Compound & Space group & Theory & Mean atomic volume [A^3/atom] \\
\hline
rhombohedral RbN3 (rubidium azide) & R-3m & DFT (PBEsol) & 23.1 \\
tetragonal AgTaGe2 & P4/nmm & optB88-vdW & 17.4 \\